DFT results

Task: estimate the r2SCAN result for La2TaN3O (Immm) (remark: doubtful).
Answer: CBM effective mass 0.31 m0

Q: What does HSEsol give for the (100) surface of Rb2SiH5F (I4mm) (8.6 Å film)?
A: The electron affinity χ is 1.4 eV.

Q: What does PBEsol give for a neutral Zr-on-Al antisite defect in Zr2TiAl3 (P6_3/mmc, hexagonal) (36 atoms per supercell, pure elements as reference)?
A: The formation enthalpy is 1.2 eV.

Task: estimate the PBEsol result for a substitutional Cu impurity at the Au site in Ni3AuC (Pm-3m, cubic) (on 1 of 8 sublattice sites).
Answer: a 3.777 Å, avg. dopant–NN distance (12 neighbors) 2.567 Å and change in cell volume per atom -0.950 %

Task: estimate the r2SCAN result for the (11-20) surface of MgYPd4Sn2 (R-3m) (6.9 Å film) (remark: doubtful).
Answer: DOS within ~0.2 eV of EF 0.464 states/eV per atom

Task: estimate the PET-OMAD-S (machine-learned potential) result for CdSn4Te5 (I4, tetragonal).
Answer: K0 43 GPa

Q: What does r²SCAN+rVV10+SOC give for the (101) surface of AgCu2Al2 (P4/mbm) (10.3 Å film)?
A: The work function φ is 4.7 eV.

Q: What does HSE06 give for the (110) surface of RbCrCl3 (C2/c) (12.0 Å film) (remark: not the ground state)?
A: The average nearest-neighbour interatomic distance is 2.578 Å, the extent of the slab's atomic coordinates along the surface normal is 10.62 Å and the shortest interatomic contact is 2.378 Å.

Task: estimate the MACE-MPA-0 (machine-learned potential) result for a neutral Sn-on-Te antisite defect (next to 2 Ca, 3 Sn and 1 Sr) in SrCaSn2Te4 (P2/m, monoclinic) (32 atoms per supercell, pure elements as reference).
Answer: formation enthalpy 2.0 eV

Task: estimate the MS1 result for Rb5TlCl2Br4 (Cm, monoclinic) (remark: doubtful: it includes the strain energy of another functional's geometry).
Answer: formation energy per atom -1.8 eV atom⁻¹

Q: What does r2SCAN give for Al8NP7 (P-4m2, tetragonal)?
A: The a is 7.559 Å and the c-axis length is 5.297 Å.

Task: estimate the r2SCAN result for a substitutional Co impurity at the Ni site in TiNiP (Pnma, orthorhombic) (on 1 of 8 sublattice sites).
Answer: energy of substitution 0.0 eV

Task: estimate the r2SCAN result for Ta2Rh3 (010) (Fdd2, orthorhombic) (film 9.8 angstroms in thickness).
Answer: work function φ 4.6 eV

Task: estimate the r2SCAN result for Cs2Pb2I3Br3 (Pmc2_1, orthorhombic).
Answer: average volume per atom 43 Å^3/atom

Q: What does MACE-MPA-0 (machine-learned potential) give for a substitutional Ag impurity at the Pt site (next to 3 Ca, 3 In, 1 La and 4 Pt) in CaLaPt4In2 (P-6m2, hexagonal) (on 1 of 16 sublattice sites)?
A: The energy of substitution is 0.7 eV.

Q: What does optPBE-vdW give for MnAu2Ga (110) (Fm-3m, cubic) (film 8.9 angstroms in thickness)?
A: The net magnetic moment μ is 1.1 μ_B/atom.